r2SCAN+rVV10 predicts that Au2PtF8 (space group P-1) has an rms vibrational amplitude of Pt in the a direction at 298 K of 0.092 angstrom, a root-mean-square displacement of platinum atoms along b at 298 K of 0.094 angstrom, an rms displacement of Pt along c at 298 K of 0.092 angstrom, an rms vibrational amplitude of Au in the a direction at 298 K of 0.082 angstrom, a root-mean-square displacement of gold atoms along b at 298 K of 0.103 angstrom and an rms displacement of Au along c at 298 K of 0.101 angstrom.
r2SCAN gives WNa6O6 (space group R-3) an rms displacement of Na along c at 298 K of 0.105 angstrom, a square root of the mean-square displacement (MSD) of Na along an axis normal to c at 298 K of 0.103 angstrom, an rms displacement of W along c at 298 K of 0.072 angstrom, a square root of the mean-square displacement (MSD) of W along an axis normal to c at 298 K of 0.064 angstrom, an rms displacement of O along c at 298 K of 0.091 angstrom and a square root of the mean-square displacement (MSD) of O along an axis normal to c at 298 K of 0.083 angstrom.
r2SCAN predicts that thallium trifluoride (TlF3) (space group Pnma) has an rms vibrational amplitude of Tl in the a direction at 298 K of 0.074 angstrom, a root-mean-square displacement of thallium atoms along b at 298 K of 0.089 angstrom, an rms displacement of Tl along c at 298 K of 0.090 angstrom, an rms vibrational amplitude of F in the a direction at 298 K of 0.107 angstrom, a root-mean-square displacement of fluorine atoms along b at 298 K of 0.112 angstrom and an rms displacement of F along c at 298 K of 0.114 angstrom.
r2SCAN predicts that bismuth sulphate (Bi2(SO4)3) (space group C2/c) has an rms vibrational amplitude of O in the a direction at 298 K of 0.128 angstrom, a root-mean-square displacement of oxygen atoms along b at 298 K of 0.130 angstrom and an rms displacement of O along c at 298 K of 0.130 angstrom.
r2SCAN gives Cu8O7 (space group Cm) an rms vibrational amplitude of Cu in the a direction at 298 K of 0.094 angstrom, a root-mean-square displacement of copper atoms along b at 298 K of 0.103 angstrom, an rms displacement of Cu along c at 298 K of 0.097 angstrom, an rms vibrational amplitude of O in the a direction at 298 K of 0.091 angstrom, a root-mean-square displacement of oxygen atoms along b at 298 K of 0.107 angstrom and an rms displacement of O along c at 298 K of 0.096 angstrom.
r2SCAN predicts that CuGd3GeS7 (space group P6_3) has an rms displacement of Gd along c at 298 K of 0.094 angstrom, a square root of the mean-square displacement (MSD) of Gd along an axis normal to c at 298 K of 0.084 angstrom, an rms displacement of Cu along c at 298 K of 0.139 angstrom, a square root of the mean-square displacement (MSD) of Cu along an axis normal to c at 298 K of 0.089 angstrom, an rms displacement of Ge along c at 298 K of 0.073 angstrom and a square root of the mean-square displacement (MSD) of Ge along an axis normal to c at 298 K of 0.085 angstrom.
r2SCAN+rVV10 predicts that AlBa3S4Cl (space group Pnma) has an rms vibrational amplitude of S in the a direction at 298 K of 0.117 angstrom, a root-mean-square displacement of sulfur atoms along b at 298 K of 0.110 angstrom, an rms displacement of S along c at 298 K of 0.117 angstrom, an rms vibrational amplitude of Cl in the a direction at 298 K of 0.115 angstrom, a root-mean-square displacement of chlorine atoms along b at 298 K of 0.149 angstrom and an rms displacement of Cl along c at 298 K of 0.136 angstrom.
r2SCAN+rVV10 gives tritin tetraoxide (Sn3O4) (space group P2_1/c) an rms vibrational amplitude of Sn in the a direction at 298 K of 0.087 angstrom, a root-mean-square displacement of tin atoms along b at 298 K of 0.080 angstrom, an rms displacement of Sn along c at 298 K of 0.083 angstrom, an rms vibrational amplitude of O in the a direction at 298 K of 0.100 angstrom, a root-mean-square displacement of oxygen atoms along b at 298 K of 0.097 angstrom and an rms displacement of O along c at 298 K of 0.090 angstrom.
r2SCAN+U gives Ba2Ce(CO3)3F (space group P21/m) an rms vibrational amplitude of C in the a direction at 298 K of 0.087 angstrom, a root-mean-square displacement of carbon atoms along b at 298 K of 0.083 angstrom, an rms displacement of C along c at 298 K of 0.090 angstrom, an rms vibrational amplitude of O in the a direction at 298 K of 0.108 angstrom, a root-mean-square displacement of oxygen atoms along b at 298 K of 0.101 angstrom and an rms displacement of O along c at 298 K of 0.116 angstrom.
r2SCAN+U gives farringtonite-type Co3(PO4)2 (space group P21/c) an rms vibrational amplitude of O in the a direction at 298 K of 0.098 angstrom, a root-mean-square displacement of oxygen atoms along b at 298 K of 0.089 angstrom and an rms displacement of O along c at 298 K of 0.099 angstrom.
r2SCAN predicts that Li4SrCaSi2O8 (space group Pbcm) has an rms vibrational amplitude of Li in the a direction at 298 K of 0.097 angstrom, a root-mean-square displacement of lithium atoms along b at 298 K of 0.101 angstrom, an rms displacement of Li along c at 298 K of 0.098 angstrom, an rms vibrational amplitude of Sr in the a direction at 298 K of 0.074 angstrom, a root-mean-square displacement of strontium atoms along b at 298 K of 0.080 angstrom and an rms displacement of Sr along c at 298 K of 0.104 angstrom.
r2SCAN gives GaNi2SeS2 (space group P1) an rms vibrational amplitude of Ni in the a direction at 298 K of 0.108 angstrom, a root-mean-square displacement of nickel atoms along b at 298 K of 0.106 angstrom, an rms displacement of Ni along c at 298 K of 0.109 angstrom, an rms vibrational amplitude of Ga in the a direction at 298 K of 0.097 angstrom, a root-mean-square displacement of gallium atoms along b at 298 K of 0.099 angstrom and an rms displacement of Ga along c at 298 K of 0.102 angstrom.